Calculated properties

amorphous InGaZnO4, O atom (bonded to 1 In, 2 Ga and 1 Zn; 2.44 Å from the defect) at interstitial H (charge -1; as a hydroxyl; nearest metals Ga at 2.3 Å, Ga at 2.4 Å, Zn at 2.4 Å, In at 2.6 Å and Zn at 2.7 Å) / HSE06 on r2SCAN geometries (remark: such values missed their lab check; a learned potential made the glass; it may ionize in a larger cell; metals trap two of the electrons, and in HSE06 such forms are almost never as stable as charge +1; includes a lasting rearrangement of the glass) / ¹⁷O QCC (C_Q) -1.86 MHz
a-SiO2 with CH3 bonded to surface Si at 4.1 groups/nm², C atom (in a molecule with no bond to the surface; bonded to 3 H and N; one of 4 alike) of intact adsorbed Zr(NEtMe)4, coverage 0.69 per nm² / HSE06 ΔSCF on r2SCAN+rVV10 geometries (remark: its lab check passed, but had no case like this; one small patch, and a learned potential made the glass) / binding energy Eb of the carbon 1s level with respect to the vacuum level of the surface without adsorbates (calibrated to one measured line) 290.09 eV